Computed values

Crystal; System; Theory; Remark; Core-level Cl 2p3/2 binding energy (from the vacuum level of the adsorbate-free surface, calibrated to one measured line) [eV]
fluorinated monoclinic HfO2(001), with 7.6 bridging F per nm²; Cl atom (bonded to Si, and to Hf of the surface) of intact adsorbed SiMe3Cl, coverage 0.95 per nm²; PBEsol ΔSCF on r2SCAN+rVV10 geometries; "its lab check passed, but had no case like this; one of several forms of this termination; the surface is metastable, as it has a lower form; at best metastable, as a reacted form is lower"; 205.57